Simulation summary

formula	symmetry	case	method	remark	result
α-cristobalite SiO2(101) with 4.9 single silanols per nm²	-	reaction O-Si(SiCl3)Cl2* + NH3 → O-SiCl2(NH2)* + SiHCl3 (co-reactant's ligand exchange; following O-H* + Si2Cl6 → O-Si(SiCl3)Cl2* + HCl; the grafted Si is bonded to one O of the surface; SiCl3 = trichlorosilyl), 1.63 nm² cell	transition-state theory on HSE06-D3(BJ)//r2SCAN+rVV10	r2SCAN+rVV10 missed its lab check on barriers	common logarithm of the reaction rate in s⁻¹ per open site under 1 Torr of reactant gas at 100 °C -5.9; common logarithm of the reaction rate in s⁻¹ per open site under 1 Torr of reactant gas at 200 °C -4.4; common logarithm of the reaction rate in s⁻¹ per open site under 1 Torr of reactant gas at 300 °C -3.5; common logarithm of the reaction rate in s⁻¹ per open site under 1 Torr of reactant gas at 400 °C -2.8; lg(k/s⁻¹) for passage over the barrier from the adsorbed state at 100 °C -1.8; lg(k/s⁻¹) for passage over the barrier from the adsorbed state at 200 °C 1.3
Ge(SiH3)3-H + ClO⁻ reaction (Ge-H oxidation in water, cluster model of SiGe)	-	3 extra explicit waters, c(etchant) = 1 mol/L, oxidation in one step	r2SCAN-D4/SMD//B3LYP-D4	this method missed its lab check; the change with temperature is unreliable; B3LYP-D4 and ωB97M-V disagree, so the saddle may be misplaced; only the oxidant's O transfer was searched, and its Cl transfer may be much faster; ωB97M-V's barriers for Ge and SiGe are far above those from measured etch rates	log10 of the per-bond transition state theory rate in s⁻¹ at 80 °C in 1 M etchant 2.6
MoN (molybdenum mononitride)	Pnma	platinum interstitial	RPBE on r2SCAN geometries	not checked against measurements; the perfect host can distort, which makes this less sure; it pushes an atom of N off its site	dissolution energy of Pt, referenced to bulk Pt 7.32 eV
vacancy on the Ga site near the interface of SiO2 on both polar surfaces of Al0.25Ga0.75N	-	at 5.8 Å into Al0.25Ga0.75N off interface 1, the Al0.25Ga0.75N (0001) metal-polar face bordering SiO2, with bonds to 4 N	HISS	one site in one model; the defect moves or rebonds away from this site; not converged with the cell's size; a broken-symmetry spin state; the same calculation in HSE06 missed its lab check	U_eff (q = +1) -0.29 eV
gas-phase dissociative electron attachment e⁻ + Si(OMe)3(dmae) → Si(OMe)3⁻ + dmae	-	dmae: 2-dimethylaminoethoxo	B2GP-PLYP-D3(BJ)//ωB97X-D3(BJ)	not checked against measurements	0 K thermochemical limit for the reaction 4.10 eV
amorphous indium gallium zinc oxide with an atomic ratio of In:Ga:Zn = 3:1:1	-	O atom (of a hydroxyl; neighbours Zn at 1.96 Å (which has 4 O), Zn at 2.06 Å (4 O), In at 2.22 Å (6 O); H at 0.984 Å; 0.98 Å from the defect) at interstitial H (charge +1; as a hydroxyl; nearest metals Zn at 2.4 Å, Zn at 2.4 Å, In at 2.7 Å, In at 2.9 Å and Ga at 3.0 Å), 1 eV broadening, energies calibrated against the measured ZnO peak	LAK with a full core hole on r2SCAN geometries	such values missed their lab check; a learned potential made the glass	photon energy at which the O K-edge absorption cross section first reaches 0.25 Mb 533.83 eV; O K-edge XAS centroid (528–548 eV) 539.62 eV; oxygen K-edge absorption peak energy (1st of 3 peaks) 536.1 eV; O K-edge photoabsorption peak location (no. 2 of 3) 538.3 eV; energy of the 3rd of 3 peaks in the O K-edge XAS spectrum 546.9 eV
Si3N4 (silicon nitride)	P6_3/m	brittle cleavage parallel to the (11-21) crystallographic plane, β-Si3N4-type, cleavage through a 0.52 Å gap between atomic layers, both surfaces Si-terminated	DFT (r2SCAN)	on a k-mesh that may miss the band edges	calculated Eg (rigid opening δ = 0.15 Å) 4.88 eV; calculated Eg (rigid opening δ = 0.3 Å) 4.54 eV; calculated Eg (rigid opening δ = 0.45 Å) 4.03 eV; calculated Eg (rigid opening δ = 0.56 Å) 3.58 eV; calculated Eg (rigid opening δ = 0.6 Å) 3.40 eV; calculated Eg (rigid opening δ = 0.8 Å) 2.28 eV
β-Ga2O3	C2/m	Be on Ga's site next to Sn on Ga's site, charge 0, on the Ga site with 4 O at 1.84 to 1.87 Å and the Ga site with 6 O at 1.94 to 2.08 Å, atom: Be with 4 O at 1.62 to 1.91 Å, part of the defect	DFT (r2SCAN)	-	net Bader charge on Be in the ground state 1.74 e
2×2 In adatom structure of clean InN(0001)	-	reaction InCH3(g) → InCH3* (adsorption of a growth species), 1.30 nm² supercell	RPBE//r2SCAN+rVV10	not checked against measurements; its electronic state is in doubt	Ead (< 0 for a bound adsorbate) -1.89 eV
amorphous In-Ga-O with In:Ga = 1:2	-	O atom (neighbours Ga at 1.86 Å (which has 5 O), Ga at 1.90 Å (5 O), In at 2.09 Å (5 O)), melt-quench model no. 8, without defects, 1 eV smearing, energy calibration from the experimental ZnO peak position	LAK with a full core hole on r2SCAN geometries	such values missed their lab check; a learned potential made the glass	location of the 5th of 5 maxima in the O K-edge absorption cross-section 546.6 eV
amorphous indium gallium zinc oxide with an atomic ratio of In:Ga:Zn = 2:1:3	-	Zn atom (bonded to 4 O; 3.84 Å from the defect) at an O vacancy holding one H (charge -1; as H on metal; the missing O was bonded to 2 In and 2 Zn; nearest metals Zn at 1.7 Å, In at 1.8 Å, Zn at 2.0 Å, In at 2.4 Å and In at 3.5 Å)	DFT (r2SCAN)	not checked against measurements; a learned potential made the glass; it may ionize in a larger cell; metals trap two of the electrons, and in HSE06 such forms are almost never as stable as charge +1; without the cell's charged background, about 0.2 eV higher per unit of positive charge; with the core hole its sign may differ	initial-state contribution to the Zn 1s binding energy shift from the average over Zn atoms in the defect-free film -0.28 eV; initial-state ΔBE(Zn 1s) vs. the same atom without the defect 0.03 eV
zinc-blende gallium phosphide	F-43m	silicon atom occupying a gallium lattice site adjacent to an oxygen atom occupying a phosphorus lattice site, charge -1, spin 1/2, about C1 symmetry, nucleus: O with 1 Si at 1.60 Å and 1 Ga at 1.94 Å, part of the defect, 2.87 Å from the atom with the most spin	PBEsol on HSE06 geometries	this charge is never the stable one; rough, as it's sensitive to the k-mesh	¹⁷O Fermi contact term -12.3 MHz; electron–nuclear dipolar coupling constant T for ¹⁷O (A∥ = A_iso + 2T) -2.46 MHz
amorphous In-Zn-O with In:Zn = 5:1	-	O atom (bonded to 3 In and 1 Zn at 2.00 to 2.43 Å), defect-free, melt-quenched sample 4	HSE06 on r2SCAN geometries	such values missed their lab check; a learned potential made the glass	C_Q (e²qQ/h) of ¹⁷O 5.91 MHz
fluorine adatom on zinc-precovered rhodium (111) (11.9 × 10¹⁴ Zn atoms/cm²)	-	supercell area of 1.01 nm²	rev-vdW-DF2	the surface itself rearranges; the layer rearranges into a higher form than its reference, and a lower one may exist	closest F(ads)–Zn(surf) contact 1.98 Å
P42/nmc tetragonal ZrO2 containing 6.25% barium and 12.5% tantalum on the metal sites	-	stress-free, Zr26Ta4Ba2O64 SQS supercell, one configuration	DFT (LDA)	the same calculation in r2SCAN+rVV10 missed its lab check; the tetragonal cell is distorted, and is tetragonal only on average	mean static relative permittivity at constant strain 31.7; smallest principal value of εr^S (static) 29.6; middle principal static relative permittivity at fixed strain 31.0; maximum principal static dielectric constant, strain-clamped 34.6
amorphous indium gallium zinc oxide with an atomic ratio of In:Ga:Zn = 1:3:2	-	O atom (neighbours Ga at 1.85 Å (which has 4 O), Zn at 2.07 Å (5 O), In at 2.09 Å (5 O); 2.43 Å from the defect) at an O vacancy (charge +2; the missing O was bonded to 1 In and 2 Ga; nearest metals Ga at 2.4 Å, In at 2.5 Å, Ga at 2.5 Å, Zn at 2.9 Å and Zn at 3.3 Å)	LAK with a full core hole on r2SCAN geometries	such values missed their lab check; a learned potential made the glass	O K-edge onset energy relative to that of the same atom in the defect-free cell -0.98 eV; O K-edge absorption centroid shift relative to the same atom without the defect -0.04 eV